We ran DFT (PBEsol) on a Cu-for-Mn substitution in Co2FeGa2Ir2Mn (#115) (sublattice concentration 1/4) and found that its density of states within about 0.4 eV of the Fermi energy is 0.560 states/eV per atom, its spin polarisation near the Fermi level is 8.99 % and its largest local spin magnetic moment μ_spin is 3.092 Bohr magnetons.
When CoNi3Si7V (#38) is calculated with hybrid DFT (HSE06), the density of states within about 0.4 eV of the Fermi energy is 0.225 states/eV per atom.
We ran DFT (PBEsol) on a neutral vacant B site in B6V2W (#191) (supercell size: 27 atoms) and found that its density of states within about 0.4 eV of the Fermi energy is 0.388 states/eV per atom.
When neutral antisite W on the vanadium sublattice (5-fold site) in S5Te3V2W2 (#6) (supercell size: 24 atoms) is calculated with DFT (r2SCAN), the density of states within about 0.4 eV of the Fermi energy is 0.426 states/eV per atom.
When a neutral vacant Mn site in MnRh3Zn4 (#123) (supercell size: 32 atoms) is calculated with r2SCAN+rVV10, the density of states within about 0.4 eV of the Fermi energy is 0.471 states/eV per atom, the spin polarisation near the Fermi level is -4.89 %, the M_tot per cell is 11.36 Bohr magnetons and the largest local spin magnetic moment μ_spin is 3.902 Bohr magnetons.
When a neutral vacant W site (site 1 of 3) in C2MoW3 (#10) (supercell size: 36 atoms) is calculated with DFT (PBEsol), the density of states within about 0.4 eV of the Fermi energy is 0.493 states/eV per atom.
When Pb substituting for Ta in Ta2NbN3 (P63/mmc) (1 in 16) is calculated with hybrid DFT (HSE06), the density of states within about 0.4 eV of the Fermi energy is 0.193 states/eV per atom.
When an O-for-N substitution (site 3 of 4) in Hf7N8Zr (#2) (sublattice concentration 1/16) is calculated with hybrid DFT (HSE06), the density of states within about 0.4 eV of the Fermi energy is 0.264 states/eV per atom.
We ran vdW-DF-cx on Zr substituting for La in La2RuNi3 (R-3m) (1 in 8) and found that its density of states within about 0.4 eV of the Fermi energy is 0.840 states/eV per atom.
When Al4Ga2N5P (#156) is calculated with DFT (r2SCAN), the density of states within about 0.4 eV of the Fermi energy is 0.042 states/eV per atom.
We ran r2SCAN+rVV10 on a Nb-for-vanadium substitution in Si6TiV2 (#21) (sublattice concentration 1/8) and found that its density of states within about 0.4 eV of the Fermi energy is 0.339 states/eV per atom.
When a neutral vacant Ru site in CoGeRuTi (#216) (supercell size: 32 atoms) is calculated with DFT (PBEsol), the density of states within about 0.4 eV of the Fermi energy is 0.607 states/eV per atom, the spin polarisation near the Fermi level is 45.29 %, the M_tot per cell is 5.989 Bohr magnetons and the largest local spin magnetic moment μ_spin is 0.772 Bohr magnetons.
We ran rev-vdW-DF2 on Sb substituting for Ge in Sn2GeSi2 (C2/m) (1 in 6) (remark: doubtful) and found that its density of states within about 0.4 eV of the Fermi energy is 0.300 states/eV per atom.
We ran DFT (r2SCAN) on neutral antisite Se on the S sublattice (site 5 of 7) in Nb2S7SeW2 (#1) (supercell size: 24 atoms) and found that its density of states within about 0.4 eV of the Fermi energy is 0.448 states/eV per atom.
When MgCu3Zn9 (P-1) is calculated with AM05, the density of states within about 0.4 eV of the Fermi energy is 0.287 states/eV per atom.
We ran DFT (PBEsol) on a neutral Ge vacancy (site 2 of 3) in ZrNi6Ge6 (P-31m) (39-atom cell) and found that its density of states within about 0.4 eV of the Fermi energy is 0.695 states/eV per atom.